Computed values

crystal & symmetry & system & method & density of states within about 0.4 eV of the Fermi energy [states/eV per atom] \\
\hline
Cu$_{2}$NbZrSi$_{4}$ & P4mm & Ta atom occupying a Zr lattice site, site fraction 1/4 & WC & 0.211 \\
Al$_{5}$Mo & P6$_{3}$22 & Li atom occupying an Al lattice site (site 2 of 3), 10% Li substitution & HSE & 0.413 \\